Calculated properties

Q: What does r²SCAN shifted to the HSE06 gap give for ThAlSbO6 in No. 149?
A: The photon energy at which the direct absorption coefficient reaches 1 μm⁻¹ is 6.03 eV, the calculated energy difference ΔE (absorption onset minus band gap) is 0.38 eV, the photon energy at which the direct absorption coefficient reaches 10 μm⁻¹ is 6.56 eV, the α at 589 nm (direct transitions only) is 0.00 per μm and the ideal solar conversion efficiency of a 0.5 micron thick PV cell without phonon-assisted absorption is 0.0 %.

Task: estimate the r²SCAN+rVV10 shifted to the HSE06 gap result for Cd2Br3Cl in No. 6.
Answer: photon energy at which the direct absorption coefficient reaches 1 μm⁻¹ 4.31 eV, calculated energy difference ΔE (absorption onset minus band gap) 0.23 eV, photon energy at which the direct absorption coefficient reaches 10 μm⁻¹ 5.11 eV, α at 589 nm (direct transitions only) 0.00 per μm and ideal solar conversion efficiency of a 0.5 micron thick PV cell without phonon-assisted absorption 0.0 %

Task: estimate the r²SCAN+U shifted to the HSE06 gap result for CaFeSnF6 in P42nm.
Answer: photon energy at which the direct absorption coefficient reaches 1 μm⁻¹ 4.19 eV, calculated energy difference ΔE (absorption onset minus band gap) 0.17 eV, photon energy at which the direct absorption coefficient reaches 10 μm⁻¹ 4.94 eV, α at 589 nm (direct transitions only) 0.00 per μm and ideal solar conversion efficiency of a 0.5 micron thick PV cell without phonon-assisted absorption 0.0 %

Task: estimate the r²SCAN shifted to the HSE06 gap result for NaAsP2O8 in No. 12.
Answer: photon energy at which the direct absorption coefficient reaches 1 μm⁻¹ 5.04 eV, calculated energy difference ΔE (absorption onset minus band gap) 0.49 eV, photon energy at which the direct absorption coefficient reaches 10 μm⁻¹ 5.83 eV, α at 589 nm (direct transitions only) 0.00 per μm and ideal solar conversion efficiency of a 0.5 micron thick PV cell without phonon-assisted absorption 0.0 %

Q: What does r²SCAN+rVV10 shifted to the HSE06 gap give for CoH4C6O3 in P-1?
A: The photon energy at which the direct absorption coefficient reaches 1 μm⁻¹ is 4.26 eV, the calculated energy difference ΔE (absorption onset minus band gap) is 0.03 eV, the photon energy at which the direct absorption coefficient reaches 10 μm⁻¹ is 4.54 eV, the α at 589 nm (direct transitions only) is 0.00 per μm and the ideal solar conversion efficiency of a 0.5 micron thick PV cell without phonon-assisted absorption is 0.0 %.

Task: estimate the r²SCAN+U+rVV10 shifted to the HSE06 gap result for NiN2H6Br2 in No. 12.
Answer: photon energy at which the direct absorption coefficient reaches 1 μm⁻¹ 3.89 eV, calculated energy difference ΔE (absorption onset minus band gap) 0.04 eV, photon energy at which the direct absorption coefficient reaches 10 μm⁻¹ 4.64 eV, α at 589 nm (direct transitions only) 0.00 per μm and ideal solar conversion efficiency of a 0.5 micron thick PV cell without phonon-assisted absorption 0.1 %

Q: What does r²SCAN shifted to the HSE06 gap give for KGd(SO4)2·H2O in P21/c?
A: The photon energy at which the direct absorption coefficient reaches 1 μm⁻¹ is 7.47 eV, the calculated energy difference ΔE (absorption onset minus band gap) is 0.02 eV, the photon energy at which the direct absorption coefficient reaches 10 μm⁻¹ is 9.82 eV, the α at 589 nm (direct transitions only) is 0.00 per μm and the ideal solar conversion efficiency of a 0.5 micron thick PV cell without phonon-assisted absorption is 0.0 %.

Q: What does r²SCAN shifted to the HSE06 gap give for Zr2ON2 in No. 1?
A: The photon energy at which the direct absorption coefficient reaches 1 μm⁻¹ is 3.36 eV, the calculated energy difference ΔE (absorption onset minus band gap) is 0.50 eV, the photon energy at which the direct absorption coefficient reaches 10 μm⁻¹ is 3.94 eV, the α at 589 nm (direct transitions only) is 0.00 per μm and the ideal solar conversion efficiency of a 0.5 micron thick PV cell without phonon-assisted absorption is 2.1 %.